WO<sub>3</sub> (#129) / DFT (r2SCAN) (remark: doubtful: it includes the strain energy of another functional's geometry) / energy relative to the Pbcm structure 8.60 meV/atom
NaSH (P4/nmm) / PET-OMAD-S+D3(BJ) (machine-learned potential) / energy relative to the Pbcm structure 29.22 meV/atom
beta-PbO (Pbcm), started as Pca21 / optB88-vdW / energy relative to the Pbcm structure 0.030 meV/atom